| compound | symmetry | theory | N(E) within ~0.2 eV of E_F [states/eV per atom] | spin polarization P close to the Fermi level [%] | largest on-site spin moment [μB] |
|---|---|---|---|---|---|
| RuCo3Ag | R3m | rSCAN | 0.802 | -33.96 | 2.012 |